Simulation summary

ZnBe4Te5 (P42/mmc)
functional: r2SCAN+rVV10
crystallographic density D_x: 5.20 g/cc
energy above the lowest-energy combination of other phases: 116 meV atom⁻¹
crystal binding energy relative to isolated atoms: 3.34 eV atom⁻¹